{"formula": "Pb3Hg3STe5", "sg": "Pmmm", "xc": "WC", "remark": "doubtful: it includes the strain energy of another functional's geometry", "formation energy [eV/atom]": -0.20}
{"formula": "Ag5Cl3Br2", "sg": "Immm", "xc": "DFT-PBE", "mean electron effective mass [m_e]": 0.23}
{"formula": "MgZn4O5", "sg": "C2/m", "case": "-1.5% biaxial strain in the (001) plane", "xc": "DFT-PBEsol", "remark": "doubtful", "hole mass (harmonic mean over directions) [m_e]": 0.856}
{"formula": "Bi2Te2Se", "case": "nanosheet", "xc": "HSE06@PBE", "ionization energy [eV]": 5.63}